With binary-encounter-Bethe (BEB) theory on G0W0 levels//ωB97X-D3(BJ), we obtain for gaseous YCl2(OiPr) (name: dichloro(isopropoxo)yttrium) (remark: not checked against measurements) a maximum total electron-impact ionization cross section of 21.7 Å² and an electron kinetic energy at the ionisation cross-section peak (E$_{peak}$) of 72 eV.
Calculations on gaseous GeCl2(NMe2)2 (name: dichlorobis(dimethylamino)germane) with binary-encounter-Bethe (BEB) theory on G0W0 levels//ωB97X-D3(BJ) (remark: this method missed its lab check) yield a maximum total electron-impact ionization cross section of 26.8 Å².
With binary-encounter-Bethe (BEB) theory on G0W0 levels//ωB97X-D3(BJ), we obtain for gaseous ZnO (name: zinc monoxide) (remark: this method missed its lab check; spin-contaminated) a maximum total electron-impact ionization cross section of 5.02 Å².
With binary-encounter-Bethe (BEB) theory on Hartree-Fock orbitals with an ωB97M-V threshold, we obtain for gaseous GeH2(thf) (name: dihydrido(tetrahydrofuran)germanium) (remark: this method missed its lab check) a maximum total electron-impact ionization cross section of 15.7 Å².